Simulation summary

We ran transition-state theory on r2SCAN+rVV10 (no better than guessing on published processes) on the initial uptake of bis(tert-butylimido)bis(dimethylamido)molybdenum after the inhibitor acetylacetone (enol) (100 Pa; a layer with a one-molecule gap in each cell wherever it stays) on bare W(110) versus amorphous Si3N4 with 4.3 NH2 and 4.3 NH per nm² (precursor at 10 Pa) (remark: this method missed its lab check on sticking probabilities; first steps on ideal surfaces, not a film's selectivity; one patch of a glass that a learned potential made; the limits are for a further step that takes 1 s or no time; the slab has a lower form; this approach missed its lab check on selectivity; uptake on W(110) may be too low) and found that its lower limit of log_10[R_uptake(W(110))/R_uptake(Si3N4)] at 150 °C is -12.2, its lower limit of log_10[R_uptake(W(110))/R_uptake(Si3N4)] at 250 °C is -12.6, its lower limit of log_10[R_uptake(W(110))/R_uptake(Si3N4)] at 350 °C is -12.9, its upper end of the range of log10(rate on W(110) / rate on Si3N4) for uptake at 150 °C is -6.8, its upper end of the range of log10(rate on W(110) / rate on Si3N4) for uptake at 250 °C is -5.8 and its upper end of the range of log10(rate on W(110) / rate on Si3N4) for uptake at 350 °C is -5.1.